DFT results

TiMoS4 in P-6m2, neutral Ti-on-Mo antisite, 24-atom cell by r2SCAN+D3(BJ) -> average outward displacement of the defect's nearest neighbors -0.001 angstrom, max. displacement of host atoms 0.017 angstrom
ScAl5N6 in Cm, point defect V_N⁰ (site 1 of 6), 36 atoms per supercell by DFT-PBEsol -> average outward displacement of the defect's nearest neighbors -0.031 angstrom, max. displacement of host atoms 0.153 angstrom
PtPdSe2S2 in P2_1, point defect V_Se⁰ (site 1 of 2), 24 atoms per supercell by rev-vdW-DF2 -> average outward displacement of the defect's nearest neighbors -0.070 angstrom, max. displacement of host atoms 0.360 angstrom
Co3Fe in Pm-3m, point defect V_Fe⁰, 32 atoms per supercell by DFT-PBEsol -> average outward displacement of the defect's nearest neighbors -0.052 angstrom, max. displacement of host atoms 0.052 angstrom
W2SSe3 in P3m1, point defect S_W⁰ (next to 3 S and 3 Se), 24 atoms per supercell by rev-vdW-DF2 -> average outward displacement of the defect's nearest neighbors 0.089 angstrom, max. displacement of host atoms 0.158 angstrom
Cd2Zn2S3Se in P3m1, neutral S vacancy (site 2 of 3), 32-atom cell by DFT-PBEsol -> average outward displacement of the defect's nearest neighbors -0.260 angstrom, max. displacement of host atoms 0.486 angstrom
2H-ScCuO2 in P63/mmc, neutral Cu-on-Sc antisite, 32-atom cell by DFT-PBE -> average outward displacement of the defect's nearest neighbors 0.000 angstrom, max. displacement of host atoms 0.035 angstrom
Zn2GaAl3O8 in R-3m, neutral Zn vacancy, 28-atom cell by DFT-PBE -> average outward displacement of the defect's nearest neighbors 0.092 angstrom, max. displacement of host atoms 0.111 angstrom